We ran rev-vdW-DF2 on GaAl$_{3}$NAs$_{3}$ [Cm] and found that its calculated band gap is 0.6 eV.